When vacancy-assisted Bi migration in Al1 C1 Ta2 in P63/mmc, #194 (on Al's site, paired with a vacancy of Al) is calculated with r2SCAN, the magnetic moment of Bi in the lowest-energy state is 0 μB, the relaxation volume in the lowest-energy state is 6.0 Å³, the shortest Bi-Ta distance in the lowest-energy state is 2.81 Å and the shortest Bi-Al distance in the lowest-energy state is 3.09 Å.